Calculated properties

[r2SCAN+rVV10 shifted to the HSE06 gap] rhombohedral BiSb3Te6 (space group R-3m): static index of refraction (electronic only) = 5.82, ε∞ = 33.9, 589 nm refractive index = 6.07, birefringence Δn at long wavelengths = 0.460, birefringence at 589 nm = 2.023, direct absorption onset at α = 1 μm⁻¹ = 0.72 eV
[r2SCAN meta-GGA] cubic Ga2Ni6B (space group Fm-3m): ΔHf = -0.31 eV atom⁻¹
[r2SCAN+rVV10] rhombohedral Th3NaRb3S8 (space group R-3m): minimum Th–S interatomic distance = 2.77 Å, minimum Na–S interatomic distance = 2.93 Å, minimum Rb–S interatomic distance = 3.31 Å
[r2SCAN meta-GGA] monoclinic GaNiSr (space group C2/m): ρλ figure of merit along the worst transport axis = 29.9 ×10⁻¹⁶ Ω m²
[r2SCAN+rVV10] In2Se (space group Cmcm): free-carrier plasma frequency = 3.84 eV, vF,rms = 8.18 ×10⁵ m/s, ρλ = 29.2 ×10⁻¹⁶ Ω m², lowest Drude plasma frequency = 2.96 eV, maximum Drude plasma frequency = 4.53 eV, ρ × λ (best axis) = 22.9 ×10⁻¹⁶ Ω m²
[r2SCAN meta-GGA] monoclinic NaCs2PO4 (space group P21/m): hole effective mass along the b axis = 5.5 m_e, mh* (7° from a*) = 8.7 m_e, effective hole mass along a direction tilted 7° from the c axis = 26 m_e
[r2SCAN+rVV10] monoclinic Y2LaTl3S6 (space group C2/m): electron effective mass = 1.20 m_e
[r2SCAN meta-GGA] PbLa2F8 (space group C2/m): number of electrons in occupied 6s states per Pb atom = 1.9, centre of gravity of the occupied Pb 6s states with respect to the top of the valence band = -3.93 eV, number of electrons in occupied 6p states per Pb atom = 0.6, centre of gravity of the occupied Pb 6p states with respect to the top of the valence band = -3.19 eV, number of electrons in occupied 5d states per La atom = 0.9, centre of gravity of the occupied La 5d states with respect to the top of the valence band = -3.10 eV
[HSE06 hybrid DFT] monoclinic Ru3CdBa4O12 (space group C2/m): theoretical band gap Eg = 1.75 eV
[r2SCAN meta-GGA] trigonal Ga2PdNi3La2 (space group P3m1): minimum Ni–Ga interatomic distance = 2.47 Å, minimum Pd–Ga interatomic distance = 2.56 Å, minimum La–Ni interatomic distance = 2.74 Å
[r2SCAN+rVV10] monoclinic VOF3 (space group Pc): K0 = 22 GPa
[r2SCAN+rVV10] orthorhombic CeCmBr6 (space group Amm2): number of electrons in occupied 4p states per Br atom = 5.3, centre of gravity of the occupied Br 4p states with respect to the top of the valence band = -3.08 eV
[r2SCAN shifted to the HSE06 gap] orthorhombic NbTaO5 (space group Pnma): static index of refraction (electronic only) = 1.94, ε∞ = 3.76, 589 nm refractive index = 2.00, birefringence Δn at long wavelengths = 0.036, birefringence at 589 nm = 0.039, νd = 21
[r2SCAN meta-GGA] tetragonal RuTa3 (space group P4/mmm): bare conduction-electron plasma energy Ep = 5.43 eV, lowest principal unscreened plasma frequency = 4.36 eV, lowest plasmon energy = 22.61 eV, negative of the ratio of the real to the imaginary part of the permittivity at 633 nm = 0.06, solar absorptance of an opaque sample = 38 %, luminous transmittance T_lum for a 10 nm thin film = 20 %
[r2SCAN meta-GGA] tetragonal Ga5CoLa (space group P4/mmm): C11 = 168 GPa, C12 = 40.5 GPa, C13 = 45.1 GPa, C33 = 167 GPa, C44 = 50.9 GPa, C66 = 55.2 GPa
[r2SCAN meta-GGA] La4CoInTe (space group Cmcm): number of electrons in occupied 5s states per In atom = 1.3, occupied In 5s band center relative to the Fermi level = -5.11 eV, number of electrons in occupied 5p states per In atom = 2.4, occupied In 5p band center relative to the Fermi level = -0.93 eV, number of electrons in occupied 5s states per Te atom = 1.7, occupied Te 5s band center relative to the Fermi level = -12.05 eV